Simulation summary

With r2SCAN meta-GGA, we obtain for cubic Co4B6O13 (I-43m) (remark: not the ground state) a largest local spin magnetic moment μ_spin of 2.561 μB.
With AM05, we obtain for monoclinic Sr4Ca3Au2 (C2/m) a calculated band-gap energy of 0.00 eV.
With DFT (PBEsol), we obtain for trigonal Hf6In2N(0001) (P-3m1) (t_film = 5.1 Å) an electronic DOS in a window of about ±0.2 eV centered on the Fermi energy of 1.016 states/eV per atom.
With HSE06 hybrid DFT, we obtain for monoclinic Ca2Rh2Zn(100) (C2/c) (t_film = 14.1 Å) a calculated band-gap energy of 0.00 eV.
Calculations on a (010) film of FeCo5 (about 10 Å thick, with Ni for the outermost Co) with r2SCAN meta-GGA yield a magnetic moment of 1.67 μB/atom.
Calculations on cubic RuPdP (F-43m) with DFT (PBEsol) yield a volume of 14.1 Å^3/atom.
Calculations on Ti2NbAl9 (I4/mmm) with r2SCAN+SOC yield an electronic DOS in a window of about ±0.4 eV centered on the Fermi energy of 0.333 states/eV per atom.
Calculations on hexagonal ruthenium monoboride (RuB) (P-6m2) with DFT (PBEsol) yield a calculated band-gap energy of 0.00 eV.
With r2SCAN+SOC, we obtain for tetragonal Ba3ZnN2O(110) (P4/mmm) (t_film = 14.4 Å) an IP of 2.42 eV.
Calculations on hafnium on the titanium site (HfTi) (next to 7 Al and 7 Ti) in rhombohedral Ti3Al2 (R-3m) (1 out of 21) with r2SCAN meta-GGA yield a ΔE_sub of 0.28 eV.
Calculations on hexagonal TiCu2(10-10) (P6/mmm) (t_film = 7.3 Å) with mTASK yield an electronic DOS in a window of about ±0.2 eV centered on the Fermi energy of 0.803 states/eV per atom.
Calculations on a neutral indium monovacancy (VIn) in hexagonal La10In3Sb3 (P-62m) (32-atom supercell, elemental reference states) with r2SCAN meta-GGA yield an E_f of 2.15 eV.